Calculated properties

Q: What does transition-state theory on rev-vdW-DF2//r²SCAN+rVV10 give for the reaction Hf(NEtMe)4 → HfC12H32N4(H)* (in which the surface's O-H bond parts, with what it took from the surface in brackets; Hf(NEtMe)4 = tetrakis(ethylmethylamido)hafnium) on amorphous HfO2 with 6.7 OH per nm² (1.19 nm² cell, gas at 10 Pa) (remark: this method missed its lab check on sticking probabilities; crowded by its periodic images; includes a rearrangement of the surface; one patch of a glass that a learned potential made; the product can fall back, so it assumes a further step that takes 1 s; with estimated vibrations)?
A: The log10 of the net turnover frequency in s⁻¹ at 150 °C, neglecting competing reactions is 4.1, the log10 of the net turnover frequency in s⁻¹ at 250 °C, neglecting competing reactions is 3.6, the log10 of the net turnover frequency in s⁻¹ at 350 °C, neglecting competing reactions is 0.3 and the log10 of the net turnover frequency in s⁻¹ at 450 °C, neglecting competing reactions is -2.3.